Calculated properties

[r²SCAN] Ag2LiSb (P63/mmc): magnetic moment = 0.00 μB/atom